Calculated properties

- CrMo2N3 (space group P-6m2, #187), neutral native N interstitial, 24 atoms per supercell: PBEsol (remark: doubtful) density of states within about 0.4 eV of the Fermi energy 0.482 states/eV per atom, spin polarization P close to the Fermi level -6.26 %, total spin magnetic moment of the cell 2.5 μB, largest local magnetic moment (spin contribution) 1.208 μB
- TiMnP2 (space group P-3m1, #164): PBEsol density of states within about 0.4 eV of the Fermi energy 0.718 states/eV per atom, spin polarization P close to the Fermi level -13.08 %, largest local magnetic moment (spin contribution) 2.259 μB
- InScAlGaO6 (space group R3): PBE directionally averaged hole effective mass (harmonic mean) 1.686 m_e, mixing energy relative to InAlGa2O6 and InSc2AlO6 in the R3 structure -1.914 meV atom⁻¹
- InN (space group F-43m), (110) surface, 7.1 Å film: revTPSS VBM depth below vacuum 5.23 eV
- VFe3Li2O8 (space group P63mc, #186): PBEsol (remark: doubtful) density of states within about 0.4 eV of the Fermi energy 0.598 states/eV per atom, spin polarization P close to the Fermi level -82.23 %, largest local magnetic moment (spin contribution) 1.129 μB
- Ge2STe (space group Cm), (010) surface, 4.0 Å film: PBEsol (remark: doubtful: it includes the strain energy of another functional's geometry) surface formation energy 0.33 J m⁻²
- In2MgSe4 (space group R-3m, #166), substitutional Ga impurity at the Mg site, 1-in-4 replacement: rev-vdW-DF2 substitution energy 2.15 eV
- 2H β-GaSe, two-dimensional crystal, number of layers: 3: LDA VBM depth below vacuum 5.32 eV; vs observed: GaSe (phase not stated): ionisation energy = 5.4 eV